Co4GeLa2Si3 (Amm2, no. 38) by SevenNet-l3i5 (machine-learned potential) -> polycrystalline transverse sound velocity 2.624 km/s, Debye temperature from elastic constants 344.4 K
CsNaK2I4 (P2/m) by HISS -> polycrystalline transverse sound velocity 1.303 km/s, Debye temperature from elastic constants 120.8 K
La2Sc3P4As (Imm2) by SevenNet-l3i5 (machine-learned potential) -> polycrystalline transverse sound velocity 2.690 km/s, Debye temperature from elastic constants 317.4 K
ZnHg3S2Se2 (C2) by Stillinger-Weber (force field) -> polycrystalline transverse sound velocity 1.804 km/s, Debye temperature from elastic constants 205.5 K
ordered Ba2.5Ca1.5Cd (P1, no. 1) by MACE-MPA-0 (machine-learned potential) -> polycrystalline transverse sound velocity 1.361 km/s, Debye temperature from elastic constants 125.5 K
HfZr5AuSn (Pmm2) by PET-OMat-S (machine-learned potential) -> polycrystalline transverse sound velocity 2.566 km/s, Debye temperature from elastic constants 305.6 K
Bi3In8P5 (I-4m2, no. 119) by PBEsol -> polycrystalline transverse sound velocity 1.846 km/s, Debye temperature from elastic constants 198.9 K
CrIrRu5Ti (Amm2, no. 38) by PET-OMat-S (machine-learned potential) -> polycrystalline transverse sound velocity 3.210 km/s, Debye temperature from elastic constants 443.1 K
Mn2PdSc3 (P4/mmm, no. 123) by PBEsol -> polycrystalline transverse sound velocity 2.637 km/s, Debye temperature from elastic constants 345.7 K
Cd2OS (Cm, no. 8) by PBEsol -> polycrystalline transverse sound velocity 1.476 km/s, Debye temperature from elastic constants 183.3 K
CGe3 (P3m1, no. 156) by PBEsol -> polycrystalline transverse sound velocity 2.904 km/s, Debye temperature from elastic constants 375.1 K
CsAlC2S5O (P1) by PBEsol -> polycrystalline transverse sound velocity 2.204 km/s, Debye temperature from elastic constants 264.0 K